DFT results

Formula & Symmetry & System & Method & Remark & Result \\
\hline
InGaZnO$_4$ (IGZO) & R3m & +1.5% (0001) biaxial strain & PBE+D3(BJ) & - & energy relative to the unstrained cell 4.106 meV/atom; mean in-plane stress, positive in tension 3.563 GPa \\
BaTiO$_3$ (barium titanate) & I4/m & -2% (001) biaxial strain & PET-OMat-S (machine-learned potential) & - & energy relative to the unstrained cell 4.051 meV/atom; mean in-plane stress, positive in tension -2.062 GPa \\
18R-zinc sulfide & R3m & +1% uniaxial deformation along [0001] & PET-MAD-S 1.6 (machine-learned potential) & - & energy relative to the unstrained cell 0.745 meV/atom; uniaxial stress, positive in tension 1.208 GPa \\
ordered Ba$_{0.5}$Ca$_{0.5}$TiO$_3$ & I$\bar{4}$2m & under biaxial strain of +3.6% in the (100) plane, other dimensions fixed & rigid-ion Morse (force field) & doubtful & energy relative to the unstrained cell 36.43 meV/atom; mean in-plane stress, positive in tension 12.23 GPa \\
Ta$_3$VO$_{10}$ & Pm & under uniaxial strain of -3% in the [010] direction, other dimensions fixed & PET-OMat-S (machine-learned potential) & doubtful: the cells may differ in a second way, such as a distortion that only some of them made, so their differences needn't come from the stated change & energy relative to the unstrained cell 12.86 meV/atom; uniaxial stress, positive in tension -10.24 GPa \\
PtPdTe$_4$ & P2$_1$/c & +2.4% uniaxial deformation along [001] & r2SCAN meta-GGA & - & energy relative to the unstrained cell 2.781 meV/atom; uniaxial stress, positive in tension 1.441 GPa \\
ordered Sn$_{0.5}$Ge$_{0.5}$Bi$_2$Te$_4$ & - & 2D sheet, uniaxial Δa/a$_0$ = +2%, with a the shortest lattice vector & DFT (PBEsol) & - & energy relative to the unstrained cell 2.053 meV/atom; uniaxial stress, positive in tension 1.472 N/m \\
FeNiS$_4$ & P2/m & +0.5% uniaxial deformation along [100] & MACE-MPA-0 (machine-learned potential) & - & energy relative to the unstrained cell 0.169 meV/atom; uniaxial stress, positive in tension 0.800 GPa \\
KBaZrNbO6 & F-43m & +1.6% biaxial strain in the (001) plane, other dimensions held & DFT (PBEsol) & - & energy relative to the unstrained cell 8.646 meV/atom; mean in-plane stress, positive in tension 6.366 GPa \\
Rb4Pd3Ni3S8 & C2 & -1% biaxial strain in the (001) plane & SevenNet-0 (machine-learned potential) & - & energy relative to the unstrained cell 0.466 meV/atom; mean in-plane stress, positive in tension -0.268 GPa \\
βII-lithium orthovanadate & - & -0.75% (001) biaxial strain & PET-OMat-S+D3(BJ) (machine-learned potential) & - & energy relative to the unstrained cell 0.524 meV/atom; mean in-plane stress, positive in tension -1.087 GPa \\
alpha-tin & - & +1% (001) biaxial strain & GFN1-xTB (tight binding) & - & energy relative to the unstrained cell 1.286 meV/atom; mean in-plane stress, positive in tension 0.570 GPa \\
ordered Ga$_{0.75}$Al$_{0.25}$P & Cm & -1.5% (001) biaxial strain & GFN1-xTB (tight binding) & - & energy relative to the unstrained cell 4.097 meV/atom; mean in-plane stress, positive in tension -2.018 GPa \\
Hf$_3$NbO$_8$ & Amm2 & +1.5% (001) biaxial strain & DFT (PBE) & - & energy relative to the unstrained cell 8.467 meV/atom; mean in-plane stress, positive in tension 7.924 GPa \\
ordered InP$_{0.5}$As$_{0.5}$ & Pmm2 & +3% (001) biaxial strain & PET-OMAD-S (machine-learned potential) & - & energy relative to the unstrained cell 10.66 meV/atom; mean in-plane stress, positive in tension 2.032 GPa \\
Ba2SrTi3O9 & Pm & +2.4% biaxial strain in the (001) plane & MACE-MPA-0+D3(BJ) (machine-learned potential) & - & energy relative to the unstrained cell 8.386 meV/atom; mean in-plane stress, positive in tension 4.278 GPa \\